Experiment gives MnO2 (β, P42/mnm) an electron affinity of 5.29 eV (pyrolytic, n-type, high vacuum after heat treatment). Within PBE, R-manganese(IV) oxide(001) surface (t_film = 4.6 Å) (remark: not the ground state) is found to have an electron affinity χ of 6.04 eV.